{"compound": "wurtzite GaN", "space_group": "P63mc", "system": "Ta on Ga's site, charge +2", "method": "DFT (r2SCAN)", "remark": "such values missed their lab check", "initial-state N 1s binding-energy shift from the perfect crystal (mean over 3 atoms 1.9 Å from the defect's centre, the lower in value of 2 sorts there) [eV]": 1.31, "initial-state N 1s binding-energy shift from the perfect crystal (one atom 1.9 Å from the defect's centre, the higher in value of 2 sorts there) [eV]": 1.38, "initial-state N 1s binding-energy shift from the perfect crystal (one atom 3.2 Å from the defect's centre) [eV]": 0.92}
{"compound": "cubic BN", "system": "N vacancy, defect charge of +3", "method": "DFT (r2SCAN)", "remark": "such values missed their lab check", "initial-state N 1s binding-energy shift from the perfect crystal (mean over 12 atoms 2.5 Å from the defect's centre) [eV]": 2.23}
{"compound": "β-Si3N4", "space_group": "P63/m", "system": "vacancy of N, charge +3, on the N site with 3 Si at 1.73 Å", "method": "DFT (r2SCAN)", "remark": "such values missed their lab check", "initial-state N 1s binding-energy shift from the perfect crystal (mean over 2 atoms 2.8 Å from the defect's centre, the lower in value of 2 sorts there) [eV]": 1.66, "initial-state N 1s binding-energy shift from the perfect crystal (mean over 3 atoms 2.8 Å from the defect's centre, the higher in value of 2 sorts there) [eV]": 2.26, "initial-state N 1s binding-energy shift from the perfect crystal (mean over 6 atoms 2.9 Å from the defect's centre) [eV]": 2.00}
{"compound": "Si2N2O", "space_group": "Cmc21", "system": "vacancy of O, charge 0", "method": "DFT (r2SCAN)", "remark": "such values missed their lab check", "initial-state N 1s binding-energy shift from the perfect crystal (mean over 2 atoms 2.5 Å from the defect's centre) [eV]": 0.17, "initial-state N 1s binding-energy shift from the perfect crystal (mean over 4 atoms 2.7 Å from the defect's centre) [eV]": 0.11, "initial-state O 1s binding-energy shift from the perfect crystal (mean over 2 atoms 3.4 Å from the defect's centre) [eV]": 0.00, "initial-state N 1s binding-energy shift from the perfect crystal (one atom 3.5 Å from the defect's centre) [eV]": 0.00, "initial-state N 1s binding-energy shift from the perfect crystal (one atom 3.6 Å from the defect's centre) [eV]": 0.00}
{"compound": "AlN", "system": "Sr incorporated on the Al sublattice, defect charge of -1", "method": "DFT (r2SCAN)", "remark": "such values missed their lab check", "initial-state N 1s binding-energy shift from the perfect crystal (mean over 3 atoms 2.3 Å from the defect's centre) [eV]": -1.57, "initial-state N 1s binding-energy shift from the perfect crystal (one atom 2.4 Å from the defect's centre) [eV]": -1.15, "initial-state N 1s binding-energy shift from the perfect crystal (one atom 3.0 Å from the defect's centre) [eV]": -0.12}